Calculations on Zr4Rh3Co (No. 6) with PBEsol+DMFT yield a computed Eg of 0.00 eV.

With PBEsol, we obtain for Mo3P (C2) a DOS within ~0.4 eV of EF of 0.686 states/eV per atom.

With TM, we obtain for Ba6NiCu (No. 163) a DOS within ~0.4 eV of EF of 1.020 states/eV per atom.

With vdW-DF2, we obtain for a Mo dopant on an In site (site 1 of 3) in In7Te10 (No. 155) (1 out of 14) (remark: doubtful: it includes the strain energy of another functional's geometry) a substitutional energy of 2.63 eV.